Calculated properties

Task: estimate the r²SCAN result for Ba2PaO3N (Immm).
Answer: E_above_hull 0.0 meV atom⁻¹, E_coh 6.32 eV per atom, crystal density 7.09 g/cm^3 and E_form (SOC) -2.935 eV per atom